DFT results

CaY2Te3 (space group P-3m1) by r2SCAN+rVV10 (remark: metallic, and in good metals electrons carry most of the heat) => electronic thermal conductivity at 300 K from the Wiedemann–Franz law (PBEsol) 13 W/mK, Pugh ratio (K/G) 2.29, P-wave velocity VP 4.02 km/s, shear wave velocity 2.11 km/s, Debye velocity 2.36 km/s, Debye temp. 227 K, minimum lattice thermal conductivity 0.48 W/mK
K2PbI4 (space group Cmmm) by r2SCAN+rVV10 => electron DOS effective mass 1.9 m0, Nc at 300 K 6.8e+19 per cm³, energy difference between the first and second conduction bands 0.66 eV, effective mass (holes) 2.5 m0, hole density-of-states effective mass 8.4 m0, NV (300 K) 6.1e+20 per cm³